First-principles data

Within r2SCAN+rVV10, NiTa₂Se₅ (nickel tantalum selenide) in Cmcm (wavelength: 633, thickness: 10) is found to have an α_sol (flat surface) of 62 %, a daylight transmission through a film of thickness 10 nm of 38 % and a width of the photon-energy range with indefinite permittivity of 0.25 eV.

Within r2SCAN meta-GGA, intermetallic SrTl in Pm3̄m is found to have an α_sol (flat surface) of 29 %, a quasi-static Q_LSPR (−ε1/ε2) at 532 nm of 0.31, a reflectance R at λ = 532 nm of 45 %, a visible light transmittance of a film 10 nm thick of 50 %, a reflectivity difference ΔR between polarisations at λ = 532 nm of 0 points and an ωp,mid/ωp,max (principal values) of 1.

Within r2SCAN meta-GGA, intermetallic MgPt₄Ga₄ in R3̄m is found to have an α_sol (flat surface) of 32 %, a quasi-static Q_LSPR (−ε1/ε2) at 633 nm of 0.87, a reflectance R at λ = 633 nm of 66 % and a visible light transmittance of a film 10 nm thick of 40 %.

Within r2SCAN meta-GGA, YAlGe (yttrium aluminum germanide) in Cmcm is found to have an α_sol (flat surface) of 46 %, a quasi-static Q_LSPR (−ε1/ε2) at 300 nm of 0.35, a reflectance R at λ = 300 nm of 55 %, a visible light transmittance of a film 10 nm thick of 22 %, a reflectivity difference ΔR between polarisations at λ = 300 nm of 15 points and an ωp,mid/ωp,max (principal values) of 0.87.

KTlC4 in P-3m1 was studied in r2SCAN meta-GGA, where its α_sol (flat surface) equals 61 %, its quasi-static Q_LSPR (−ε1/ε2) at 633 nm equals 0.00, its reflectance R at λ = 633 nm equals 37 %, its visible light transmittance of a film 10 nm thick equals 44 %, its reflectivity difference ΔR between polarisations at λ = 633 nm equals 24 points and its ωp,mid/ωp,max (principal values) equals 1.

BaGaGe (barium gallium germanide) in P6̄m2 was studied in r2SCAN meta-GGA, where its α_sol (flat surface) equals 57 %, its quasi-static Q_LSPR (−ε1/ε2) at 250 nm equals 0.08, its reflectance R at λ = 250 nm equals 43 % and its visible light transmittance of a film 10 nm thick equals 29 %.

intermetallic Mg₂PdIn₂ in I4/mmm was studied in r2SCAN+rVV10, where its α_sol (flat surface) equals 17 %, its quasi-static Q_LSPR (−ε1/ε2) at 633 nm equals 1.66, its reflectance R at λ = 633 nm equals 84 %, its visible light transmittance of a film 10 nm thick equals 19 %, its reflectivity difference ΔR between polarisations at λ = 633 nm equals 0 points and its ωp,mid/ωp,max (principal values) equals 1.

intermetallic MgAgAl in Amm2 was studied in r2SCAN meta-GGA, where its α_sol (flat surface) equals 24 %, its quasi-static Q_LSPR (−ε1/ε2) at 300 nm equals 1.71, its reflectance R at λ = 300 nm equals 73 %, its visible light transmittance of a film 10 nm thick equals 16 %, its reflectivity difference ΔR between polarisations at λ = 300 nm equals 5 points and its ωp,mid/ωp,max (principal values) equals 0.96.